intergranular silicon diffusion along the Σ3(111)[1-10] symmetrical tilt boundary in fcc copper / DFT-r2SCAN (remark: this method missed its lab check) / segregation energy from its most stable site in bulk Cu (negative if bound) -0.02 eV